DFT results

| Formula | Space group | Case | Method | Remark | Result |
|---|---|---|---|---|---|
| HfO2 | Pca21 | Y on Hf's site next to Zr on Hf's site, charge +1, spin 1, about C1 symmetry, nucleus: O with 3 Hf at 2.06 to 2.30 Å and 1 O at 2.31 Å, 2.81 Å from the atom with the most spin | PBEsol on HSE06 geometries | the electron may be partly the host's own | isotropic part of the ¹⁷O hyperfine tensor -13.3 MHz; ¹⁷O dipolar hyperfine coupling T (A∥ = a_iso + 2T) -25.7 MHz; quadrupolar coupling constant χ of oxygen-17 -5.07 MHz; N↑ − N↓ in the atom's Voronoi cell 0.339 electrons |
| ordered Hf0.5Zr0.5O2 | Pc | Ag_{Hf}, polar orthorhombic phase, Hf and Zr in alternate (001) planes, charge -2, spin 1/2, about C1 symmetry, nucleus: O with 1 Hf at 2.06 Å, 1 Zr at 2.06 Å and 1 Ag at 2.10 Å, 2.1 Å from the atom with the most spin | r2SCAN on HSE06 geometries | in a test radical the isotropic part was over 25% off the all-electron value | isotropic part of the ¹⁷O hyperfine tensor -61.7 MHz; ¹⁷O dipolar hyperfine coupling T (A∥ = a_iso + 2T) -22.1 MHz |
| B4 zinc monoxide | - | N_{O}-Ag_{Zn} associate, charge +1, spin 1/2, about Cs symmetry, nucleus: O with 1 N at 1.27 Å and 2 Zn at 2.10 Å, 1.27 Å from the atom with the most spin | r2SCAN on HSE06 geometries | this charge is never the stable one; the ground state is unsure; in a test radical the isotropic part was over 25% off the all-electron value | isotropic part of the ¹⁷O hyperfine tensor -48.7 MHz; ¹⁷O dipolar hyperfine coupling T (A∥ = a_iso + 2T) 29.1 MHz |
| quartz-type germanium oxide | - | Y_{Ge}, charge 0, spin 1/2, about C1 symmetry, nucleus: O with 1 Ge at 1.81 Å and 1 Y at 2.48 Å, with the most spin | PBEsol on HSE06 geometries | a lower, rearranged state exists | isotropic part of the ¹⁷O hyperfine tensor -21.6 MHz; ¹⁷O dipolar hyperfine coupling T (A∥ = a_iso + 2T) -103 MHz; quadrupolar coupling constant χ of oxygen-17 -9.66 MHz; N↑ − N↓ in the atom's Voronoi cell 0.715 electrons |
| monoclinic zirconium oxide | P21/c | Co_{Zr}, charge -1, spin 2, about C1 symmetry, nucleus: O with 1 Co at 1.89 Å and 2 Zr at 2.06 to 2.16 Å, 1.89 Å from the atom with the most spin | r2SCAN on HSE06 geometries | in a test radical the isotropic part was over 25% off the all-electron value | isotropic part of the ¹⁷O hyperfine tensor -21.6 MHz; ¹⁷O dipolar hyperfine coupling T (A∥ = a_iso + 2T) -3.99 MHz |
| alpha-quartz silicon(IV) oxide | P3221 | Zr_{Si}-S_{O} associate, charge +3, spin 1/2, about C1 symmetry, nucleus: O with 2 Si at 1.59 to 1.64 Å, 3.88 Å from the atom with the most spin | DD-PBE0 on HSE06 geometries | - | isotropic part of the ¹⁷O hyperfine tensor -2.69 MHz; ¹⁷O dipolar hyperfine coupling T (A∥ = a_iso + 2T) -0.59 MHz; quadrupolar coupling constant χ of oxygen-17 -5.78 MHz; N↑ − N↓ in the atom's Voronoi cell 0.003 electrons |
| theta-aluminium oxide | C2/m | V_{Al}-N_{O} associate, charge +3, spin 1/2, on the Al site with 4 O at a mean 1.77 Å and the O site with 3 Al at a mean 1.83 Å, about Cs symmetry, nucleus: O with 3 Al at 1.76 to 1.86 Å, 2.99 Å from the atom with the most spin, mean of 2 alike | DD-PBE0 on HSE06 geometries | - | isotropic part of the ¹⁷O hyperfine tensor -3.69 MHz; ¹⁷O dipolar hyperfine coupling T (A∥ = a_iso + 2T) -1.23 MHz; quadrupolar coupling constant χ of oxygen-17 3.65 MHz; N↑ − N↓ in the atom's Voronoi cell 0.005 electrons |
| beta-gallia | - | Ge_{Ga}-Be_{Ga} associate, charge +1, spin 1/2, on the Ga site with 4 O at a mean 1.84 Å and the Ga site with 4 O at a mean 1.84 Å, about C1 symmetry, nucleus: O with 1 Be at 1.90 Å and 2 Ga at 2.09 to 2.12 Å, with the most spin | DD-PBE0 on HSE06 geometries | - | isotropic part of the ¹⁷O hyperfine tensor -54.3 MHz; ¹⁷O dipolar hyperfine coupling T (A∥ = a_iso + 2T) -134 MHz; quadrupolar coupling constant χ of oxygen-17 -14.3 MHz; N↑ − N↓ in the atom's Voronoi cell 0.923 electrons |